First-principles data

[HSE06+D3(BJ)] MgBiSbF8 (Cm): E_form = -2.7 eV per atom
[DFT-PBEsol] Cu2O (Cmcm): E_form = -0.3 eV per atom; vs experiment: Cu2O (cubic, Pn-3m): formation enthalpy = -168.6 kJ/mol
[DFT (LDA)] Mn2Al2SiGe (Imma) (remark: doubtful: it includes the strain energy of another functional's geometry): E_form = -0.2 eV per atom
[DFT-PBEsol] MgCdGe2Bi3As (P1): E_form = 0.1 eV per atom
[rVV10] Au7Sn (Fm-3m): E_form = 0.0 eV per atom
[PET-OMat-S (machine-learned potential)] ordered Rb0.5Li0.5Br (R-3m): E_form = -1.7 eV per atom
[DFT-PBEsol] ordered Hf0.5Zr1.5SnN (P3m1): E_form = -1.3 eV per atom
[DFT (LDA)] BSeF (P3m1) (remark: doubtful: it includes the strain energy of another functional's geometry): E_form = -1.4 eV per atom
[DFT (LDA)] Al2Ga2N3P (Cm): E_form = -0.9 eV per atom
[hybrid DFT (HSE06)] CuNi2Al3 (P4/mmm) (remark: doubtful: it includes the strain energy of another functional's geometry): E_form = -0.6 eV per atom
[DFT (r2SCAN)] CePdSb (P63/mmc): E_form = -1.2 eV per atom
[DFT-PBEsol] ordered Ga0.5Al0.5P0.25Sb0.75 (R3m): E_form = -0.1 eV per atom
[optB88-vdW] Zn2GeSiAs4 (I-4): E_form = -0.2 eV per atom
[DFT (LDA)] Rb2NaRhI4Br2 (C2/m): E_form = -1.3 eV per atom
[r2SCAN+rVV10] monoclinic MnV2O6: E_form = -2.5 eV per atom; vs experiment: formation enthalpy = -477.9 kcal/mol (powder, 298.15 K, from the elements, solution calorimetry)
[r2SCAN-L] Sr2Ca2Bi2S (I4/mmm): E_form = -1.4 eV per atom
[hybrid DFT (HSE06)] Hg4Mg2SeTe5 (Cm): E_form = -0.6 eV per atom
[vdW-DF] ordered Rb0.5Na0.5ZnAs (P-3m1) (remark: doubtful: it includes the strain energy of another functional's geometry): E_form = -0.5 eV per atom
[hybrid DFT (HSE06)] Mo4AlPt3 (Amm2): E_form = -0.3 eV per atom
[r2SCAN+rVV10] Zr3S5Se (R3): E_form = -1.8 eV per atom
[DFT (r2SCAN)] NbMo4Pt2Rh (P-4m2): E_form = -0.2 eV per atom
[DFT (r2SCAN)] Cu2NiSiO4 (P2/m): E_form = -1.5 eV per atom
[BLYP] ZnVGe (P4/nmm): E_form = -0.1 eV per atom
[PET-OMat-S (machine-learned potential)] FeGaGe (F-43m): E_form = 0.0 eV per atom